Simulation summary

DFT (r2SCAN) predicts that tetragonal Zr₈Fe₂InGa₅ (I4/mmm) has a crystallographic density D_x of 7.360 g cm⁻³, a mean nearest-neighbour distance of 2.857 Å, a cell length a of 4.330 Å, a c of 31.41 Å and a mean first-shell distance at the Zr site of 3.059 Å.
DFT (r2SCAN) gives CoNiAl5 (R3m) a crystallographic density D_x of 4.358 g cm⁻³, a mean nearest-neighbour distance of 2.494 Å, a cell length a of 2.785 Å, a c of 42.96 Å and an average Ni-site bond length (12 nearest neighbors) of 2.619 Å.